DFT results

## gas-phase reaction SeMeCl → SeCl + Me
ωB97M(2)//PBE0-D3(BJ) results
bond dissociation enthalpy at 298 K: 264.1 kJ/mol

## H transfer from adsorbed cyclo[CH2CH2CHCHCH] to the Mo(110) surface to form adsorbed cyclopentadiene
harmonic transition-state theory on RPBE//rev-vdW-DF2 results
log10 of the forward rate constant in s⁻¹ (200 °C): 10.8
log10 of the forward rate constant in s⁻¹ (300 °C): 11.1
log10 of the forward rate constant in s⁻¹ (400 °C): 11.4
log10 of the backward rate constant in s⁻¹ (300 °C, per site at unit coverages): 6.6

## a-InGaZnO4 (low density, 4.75 g/cc), In atom (bonded to 6 O; 3.80 Å from the defect) at an O vacancy holding one H (charge -1; as H on metal; the missing O was bonded to 2 Ga and 1 Zn; nearest metals Zn at 1.7 Å, Ga at 1.7 Å, Ga at 2.9 Å, Ga at 3.5 Å and In at 3.8 Å)
LAK on r2SCAN geometries results
remark: such values missed their lab check, which had only other elements; a learned potential made the glass; metals trap two of the electrons, and in HSE06 such forms are almost never as stable as charge +1
quadrupole coupling C_Q of ¹¹⁵In: 108 MHz

## gaseous GaFCl, name: chlorofluorogallium
ωB97M-V//ωB97X-D3(BJ) results
change in the cation's energy on relaxing from the neutral's geometry: -1.22 eV
change in the anion's energy on relaxing from the neutral's geometry: -0.58 eV

## perovskite-type SrTiO3 co-doped on the Ti sublattice with 1 Mg and 1 W per 4 formula units, lowest arrangement found, stress-free, space group P-1, pseudocubic axes a ≤ b ≤ c, single domain at 0 K and fixed strain
r2SCAN+rVV10 with PBEsol's Born charges and ε∞ results
remark: this method missed its lab check; functionals disagree over twofold along one direction; its symmetry isn't settled; omits the quantum motion that keeps real SrTiO3 non-polar
mean static permittivity: 157
static permittivity along a: 170
static permittivity along b: 171
static permittivity along c: 129

## the reaction NH3* → NH2* + H* on Ru(10-15) precovered with 5.9 C2H5 per nm², 1.35 nm² cell
rev-vdW-DF2 results
remark: this method missed its lab check on clean surfaces' barriers; the layer has a lower arrangement that the search missed; the layer rearranges into a higher form than its reference, and a lower one may exist; the search may have missed a lower arrangement of the layer
activation barrier from the adsorbed reactant: 0.89 eV
energy of the transition state less that on the clean surface, both relative to the gas: 0.62 eV

## parallel bilayer of CdI2-type PbCl2 on InSe in AbbA CaB stacking, stacking written from the bottom layer up, anion sites capitalized, lattice mismatch fully accommodated by strain
LDA results
remark: not checked against measurements
energy relative to AbbA BcA stacking: -10.42 meV per unit cell
interlayer spacing between the facing atomic planes: 2.733 Å
electrostatic potential step (vacuum above minus below): 33.2 mV
interlayer shear mode of rigid layers: 16.8 cm-1
interlayer breathing mode of rigid layers: 25.5 cm-1

## rutile tin dioxide, tin-site phosphorus, direction-averaged, defect charge +1, carrier-phonon scattering not included
HSE06 (partly with r2SCAN force constants) + T-matrix and Boltzmann transport results
remark: the same calculation in r2SCAN missed its lab check on dopants that give free carriers; the defect's scattering is probably a little low
lattice thermal conductivity at 300 K (1e17 defects/cm³): 47.7 W/(m K)
lattice thermal conductivity at 300 K (1e18 defects/cm³): 47.5 W/(m K)
lattice thermal conductivity at 300 K (1e19 defects/cm³): 46.0 W/(m K)
lattice thermal conductivity at 300 K (1e20 defects/cm³): 36.3 W/(m K)
lattice thermal conductivity at 300 K (1e21 defects/cm³): 18.0 W/(m K)

## silicon (No. 227), Ar occupying an interstitial site at a (111) extrinsic fault, q = 0, with respect to the lowest-energy site in the bulk
r2SCAN (VASP) results
remark: not checked against measurements
site energy (0.4 Å from the fault's middle, beside 4 Si): 0.032 eV
site energy (1.3 Å from the fault's middle, beside 1 Si): -0.072 eV
site energy (3.1 Å from the fault's middle, beside 6 Si): -1.728 eV
site energy (13.0 Å from the fault's middle, beside 4 Si): 0.001 eV
site energy (14.6 Å from the fault's middle, beside 1 Si): 0.228 eV

## amorphous Ga-Zn oxide (Ga:Zn = 1:5), O atom (bonded to 1 Ga and 2 Zn; 1.86 Å from the defect) at interstitial H (charge +1; as a hydroxyl; nearest metals Ga at 2.3 Å, Zn at 2.6 Å, Ga at 2.7 Å, Zn at 2.9 Å and Zn at 3.1 Å)
HSE06 on r2SCAN geometries results
remark: such values missed their lab check; a learned potential made the glass; the sign means little, as η is near 1
quadrupole coupling C_Q of ¹⁷O: 3.68 MHz

## gaseous GeH(SiH3), name: hydrido(silyl)germanium
B2GP-PLYP-D3(BJ)//ωB97X-D3(BJ) results
remark: not checked against measurements
adiabatic ionization energy (the cation is rearranged): 7.94 eV
vertical electron affinity: 1.41 eV
adiabatic electron affinity: 1.53 eV
anion vertical detachment energy: 1.61 eV

## gaseous Hf(OMe)4(AsH3)⁺, doublet, rearranged, cation of: (arsine)tetramethoxohafnium
ωB97X-D3(BJ) results
zero-point energy: 5.291 eV

## amorphous SiO2 with 4.1 OH/nm², band of the O-H stretch of OH bonded to Si (one mode per cell) at the reacting site after the step O-H* + (O)2HfCl2* → (O)3HfCl* + HCl (earlier: HfCl4 binds at O-H and loses Cl as HCl, then the grafted group loses Cl as HCl to another O-H), lateral cell size 1.5 nm²
rev-vdW-DF2 results
remark: such values missed their lab check in r2SCAN+rVV10; one small patch, and a learned potential made the glass; the product may have lower forms
harmonic wavenumber: 3726 cm-1

## clean C54-TiSi2(001) slab, Ta atom (bonded to 5 Cl, and to 2 Si and 2 Ti of the surface) of intact adsorbed TaCl5, surface concentration Γ = 0.64 nm⁻²
RPBE ΔSCF on r2SCAN+rVV10 geometries results
remark: its lab check passed, but had no case like this; the thin slab distorts; the surface is metastable, as it has a lower form; its calibration, in a metal, may not carry over; at best metastable, as a reacted form is lower; less sure for a transition metal in a compound
core-level Ta 4f7/2 binding energy (from the Fermi level, calibrated to one measured line): 23.49 eV

## Si-terminated tetragonal WSi2(112) with one W atom 5.1 Å below the surface replaced by Ni
RPBE on rescaled rev-vdW-DF2 geometries results
remark: the same calculation in rev-vdW-DF2 missed its lab check on pure metals
substitution energy (Ni taken from ferromagnetic solid Ni, W returned to solid W): 1.29 eV

## one Ag atom on free-standing pristine monolayer 1T-HfS2
RPBE on r2SCAN+rVV10 geometries results
remark: the same calculation in r2SCAN+rVV10 missed its lab check
binding energy (at its deepest site, against the free atom, positive if bound): 0.69 eV